Simulation summary

rev-vdW-DF2 gives NH3* on dmbd-precovered Ru(10-15) (1.2 dmbd/nm²) (1.69 nm² cell, dmbd: 2,3-dimethylbutadiene) a shortest bond from adsorbate N to surface Ru of 2.19 Å and a longest N-H bond length within the adsorbate of 1.03 Å.